Calculated properties

orthorhombic BaAu10Sn in #47
functional: DFT (r2SCAN)
theoretical energy gap including spin-orbit interaction: 0.00 eV

tetragonal Pt9CuSn2 in #123
functional: DFT (r2SCAN)
theoretical energy gap including spin-orbit interaction: 0.00 eV